Calculated properties

## Sr3SiO (100) [Pnma] deposited on AlAs (110) [F-43m]
r²SCAN+rVV10 results
work of separation: 0.842 J/m²
d_min (film–substrate): 2.54 angstrom
interface dipole Δ: -2.28 eV

## MgF2 (100) [P42/mnm] deposited on SrO2 (001) [I4/mmm]
r²SCAN+rVV10 results
work of separation: 0.247 J/m²
d_min (film–substrate): 2.48 angstrom
interface dipole Δ: 0.0717 eV

## RbSmSe2 (11-20) [R-3m] deposited on InSe (0001) [R3m]
r²SCAN+rVV10 results
work of separation: 0.275 J/m²
d_min (film–substrate): 3.28 angstrom
interface dipole Δ: -0.392 eV

## Fd-3m YRh2(110) on P21/c Ba2TiO4(10-1)
r²SCAN+rVV10 results
remark: this method failed a lab check: work of separation
work of separation: 1.66 J/m²

## I4/mmm In(101) on C2/m NbAs2(10-1), fit 2
r²SCAN+rVV10 results
work of separation: 1.19 J/m²
d_min (film–substrate): 2.75 angstrom
Φ(In) − Φ(NbAs2): -1.18 eV

## Ag (110) [Fm-3m] deposited on SrCaGe (001) [Pnma]
r²SCAN+rVV10 results
remark: this method failed a lab check: work of separation
work of separation: 1.54 J/m²

## PbF2 (110) [Fm-3m] deposited on As2Se3 (010) [P21/c]
r²SCAN+rVV10 results
work of separation: 0.362 J/m²
d_min (film–substrate): 2.92 angstrom
interface dipole Δ: -0.139 eV

## Mg (0001) [P63/mmc] deposited on SrZrO3 (010) [Pnma], fit 4
r²SCAN+rVV10 results
remark: this method failed a lab check: work of separation
work of separation: 0.853 J/m²

## I4/mmm WSi2(110) on C2/c LaNbO4(010)
r²SCAN+rVV10 results
remark: this method failed a lab check: work of separation
work of separation: 1.13 J/m²

## DyNiSb (110) [F-43m] deposited on MoTe2 (0001) [P63/mmc]
r²SCAN+rVV10 results
work of separation: 0.778 J/m²
d_min (film–substrate): 2.51 angstrom
interface dipole Δ: -0.528 eV

## ScAl3 (110) [Pm-3m] deposited on HfO2 (100) [P42/nmc], fit 2
r²SCAN+rVV10 results
remark: this method failed a lab check: work of separation
work of separation: 1.44 J/m²

## PdCoO2 (01-15) [R-3m] deposited on Mg2Sn (111) [Fm-3m]
r²SCAN+rVV10 results
remark: this method failed a lab check: work of separation
work of separation: 2.66 J/m²